Relaxed structures from a DFT study of the aqueous cleavage of the P-O bond of PO(OH)2-OSi(OH)3 (a cluster model of phosphosilicate glass) by water; 3 further explicit waters

They can include metastable forms and fragments. Learned potentials proposed many of the starting structures.

The products' complex (13 H, 11 O, 1 P and 1 Si atoms, singlet), relaxed in B3LYP-D4 in a continuum of water:
26
pbc="F F F"
O -0.478 1.049 -0.667
P 0.252 0.18 -1.771
O 0.086 -1.321 -1.351
O 1.654 0.637 -1.928
O 3.144 0.767 0.332
Si 2.286 0.826 1.714
O 0.964 1.773 1.596
O 1.746 -0.663 2.178
O 3.25 1.36 2.918
O -2.611 -0.166 0.171
O -2.995 -0.446 -2.639
O -0.548 -1.77 1.12
O -0.542 0.32 -3.116
H -0.137 -1.529 -0.38
H 2.652 0.714 -0.529
H 0.387 1.631 0.814
H 2.393 -1.382 2.256
H 3.768 2.168 2.782
H -1.366 0.68 -0.34
H -2.096 -0.819 0.696
H -3.021 -0.394 -1.659
H -3.678 0.171 -2.947
H -0.599 -2.705 1.371
H 0.22 -1.394 1.615
H -3.213 0.276 0.791
H -1.517 0.038 -3.027
